DFT results

Crystal & Symmetry & System & Functional & Remark & Electron effective mass [mₑ] & experiment \\
\hline
AgBr & F-43m & +0.5% biaxial strain in the (001) plane & PBEsol+D3(BJ) & - & 0.16 & unstrained AgBr (phase not stated): electron mass = 0.2897 m_e (polaron mass, at 5 K or lower, cyclotron resonance) \\
Mg$_{2}$CdZn$_{2}$O$_{5}$ & R3m, no. 160 & uniaxial strain ε = -1.5% along [0001] & r2SCAN & - & 0.27 & - \\
GaAl$_{3}$As$_{4}$ & Cc, no. 9 & - & TPSS & doubtful & 0.33 & - \\
Li$_{2}$PNbS$_{6}$ & R3, no. 146 & - & PBE+D3(BJ) & - & 1.36 & - \\
Mo$_{2}$SeS$_{3}$ & - & isolated sheet, uniaxial ε = -0.8% along the shortest lattice translation & PBE & - & 0.55 & - \\
Sc2GaAl3N6 & Cm & -2% biaxial strain in the (100) plane & PBE & - & 0.34 & - \\
YTaBr$_{2}$Cl$_{6}$ & P1, no. 1 & uniaxial strain ε = +0.5% along [001] & PBE & - & 2.19 & - \\
Al$_{3}$Nb$_{3}$N$_{8}$ & P$\bar{6}$, no. 174 & - & PBE & - & 0.89 & - \\
Pb$_{4}$Zr$_{2}$Sb$_{2}$O$_{13}$ & Imm2, no. 44 & at 6 GPa & PBE & - & 0.35 & - \\
GaAl$_{4}$Sb$_{5}$ & R3m, no. 160 & biaxial ε$_{∥}$ = -0.75%, (0001) plane & LDA & - & 0.08 & - \\
InAl2P3 & P3m1 & at 8 GPa & PBEsol & - & 0.33 & - \\
SnGe$_{3}$O$_{8}$ & Cmmm, no. 65 & uniaxial strain ε = -1.5% along [001] & PBEsol & - & 0.18 & - \\